Computed values

InGaZnO4 with an amorphous structure, O atom (bonded to 2 In, 1 Ga and 1 Zn; 3.02 Å from the defect) at an O vacancy holding one H (charge -1; as H on metal; the missing O was bonded to 1 Ga and 3 Zn; nearest metals Zn at 1.8 Å, Zn at 1.9 Å, Zn at 2.0 Å, Ga at 3.0 Å and In at 3.3 Å)
functional: r2SCAN
remark: such values missed their lab check; a learned potential made the glass; it may ionize in a larger cell; metals trap two of the electrons, and in HSE06 such forms are almost never as stable as charge +1
nuclear quadrupole coupling constant C_Q of ¹⁷O: -1.68 MHz
electric field gradient asymmetry parameter: 0.35